Task: estimate the r²SCAN+rVV10 result for SiH2 on NH-terminated TiN(111), with 1 ML NH in the next-layer N sites (undissociated, 1.08 molecules/nm²) (remark: an idealized termination).
Answer: shortest bond from adsorbate Si to surface N 1.74 Å and largest change in Si-H bond length on adsorption -0.029 Å